First-principles data

We ran HSE06-D3(BJ)//r²SCAN+rVV10 on C6H6 adsorbed on methylated amorphous SiO2 (a model of SiOCH), with 2.8 Si-CH3 and 1.4 OH per nm² (1.45 nm² cell) (remark: not checked against measurements; one patch of a glass that a learned potential made; the slab may have a lower form) and found that its molecular adsorption energy (negative if bound) is -0.70 eV.